Simulation summary

[hybrid DFT (HSE06)] Rb2CdZn2O4 (C2/m): average distance between Rb and its 14 nearest neighbours = 3.223 angstrom